DFT results

crystal, symmetry, theory, result
NaCaTlGe, F-43m, RPA@r2SCAN, enthalpy of formation -0.23 eV per atom
monoclinic SrPbHgO₂Cl₂, "Cm, No. 8", DFT-HSE06, calculated lowest direct bandgap 4.066 eV; GH 14.66 GPa; Hill Young's modulus EH 39.01 GPa; Poisson's ratio (Hill) 0.331; aggregate compressional wave velocity VP 3.019 km/s; shear sound speed (polycrystalline) 1.519 km/s
Sc6GaSi, P-6m2, DFT-PBEsol, enthalpy of formation -0.40 eV per atom
tetragonal B₄P₃As, "I4̄2m, No. 121", GFN1-xTB (tight binding), lowest zone-centre optic mode frequency (negative when imaginary) 228.1 1/cm